With r2SCAN+rVV10 with HSE06 band edges, we obtain for hexagonal MoTe2 (0001) deposited on trigonal Te (10-10) a valence-band offset (MoTe2 minus Te) of -0.456 eV and a conduction-band offset (MoTe2 minus Te) of 0.340 eV.

With r2SCAN+rVV10 with HSE06 band edges, we obtain for orthorhombic MoO3 (100) deposited on cubic GaN (110) a valence-band offset (MoO3 minus GaN) of -2.32 eV and a conduction-band offset (MoO3 minus GaN) of -2.12 eV.

With r2SCAN+rVV10 with HSE06 band edges, we obtain for Fm-3m CaO(100) on C2/m Y2Si2O7(110) a valence-band offset (CaO minus Y2Si2O7) of 1.31 eV and a conduction-band offset (CaO minus Y2Si2O7) of 0.00381 eV.

With r2SCAN+rVV10 with HSE06 band edges, we obtain for tetragonal SnO (001) deposited on λ-LaBO3 (100) a valence-band offset (SnO minus LaBO3) of 3.21 eV and a conduction-band offset (SnO minus LaBO3) of -3.29 eV.

Calculations on cubic GeTe (111) deposited on rhombohedral CsICl2 (11-20) with r2SCAN+rVV10 with HSE06 band edges yield a valence-band offset (GeTe minus CsICl2) of 2.43 eV and a conduction-band offset (GeTe minus CsICl2) of -0.496 eV.

Calculations on cubic CaS (100) deposited on InSe (0001) (P6_3/mmc) with r2SCAN+rVV10 with HSE06 band edges yield a valence-band offset (CaS minus InSe) of 0.0652 eV and a conduction-band offset (CaS minus InSe) of 2.34 eV.

Calculations on R-3c Al2O3(0001) on Fm-3m TbN(100), fit 2 with r2SCAN+rVV10 with HSE06 band edges (remark: 4f levels left out) yield a valence-band offset (Al2O3 minus TbN) of -4.07 eV and a conduction-band offset (Al2O3 minus TbN) of 3.40 eV.

With r2SCAN+rVV10 with HSE06 band edges, we obtain for cubic NaF (100) deposited on cubic K2PtCl6 (100) a valence-band offset (NaF minus K2PtCl6) of -2.32 eV and a conduction-band offset (NaF minus K2PtCl6) of 3.59 eV.

Calculations on cubic SrMnO3 (100) deposited on monoclinic K2PaF7 (11-1) with r2SCAN+rVV10 with HSE06 band edges yield a valence-band offset (SrMnO3 minus K2PaF7) of 2.37 eV and a conduction-band offset (SrMnO3 minus K2PaF7) of -1.60 eV.

Calculations on Fm-3m K2SnCl6(110) on Fm-3m Mg2Sn(110) with r2SCAN+rVV10 with HSE06 band edges yield a valence-band offset (K2SnCl6 minus Mg2Sn) of -4.01 eV and a conduction-band offset (K2SnCl6 minus Mg2Sn) of -0.358 eV.

Calculations on cubic SrF2 (111) deposited on rosiaite-type PbSb2O6 (11-20) with r2SCAN+rVV10 with HSE06 band edges yield a valence-band offset (SrF2 minus PbSb2O6) of -3.26 eV and a conduction-band offset (SrF2 minus PbSb2O6) of 2.59 eV.

Calculations on cubic KMgF3 (100) deposited on tetragonal BaTiO3 (100), lattice match 3 with r2SCAN+rVV10 with HSE06 band edges yield a valence-band offset (KMgF3 minus BaTiO3) of -2.41 eV and a conduction-band offset (KMgF3 minus BaTiO3) of 4.10 eV.